{"compound": "CsCl-type InRh", "system": "structure optimized with r2SCAN", "method": "LAK", "remark": "the lattice has imaginary phonons at 295 K in one or more functionals", "areal ballistic conductance for transport normal to the (001) plane [×10¹⁵ S/m²]": 0.562, "areal ballistic conductance for transport normal to the (110) plane [×10¹⁵ S/m²]": 0.510, "areal ballistic conductance for transport normal to the (111) plane [×10¹⁵ S/m²]": 0.525}
{"compound": "CsCl-type MgTl", "system": "structure optimized with r2SCAN", "method": "hybrid DFT (HSE06)", "areal ballistic conductance for transport normal to the (001) plane [×10¹⁵ S/m²]": 0.803, "areal ballistic conductance for transport normal to the (110) plane [×10¹⁵ S/m²]": 0.884, "areal ballistic conductance for transport normal to the (111) plane [×10¹⁵ S/m²]": 0.927}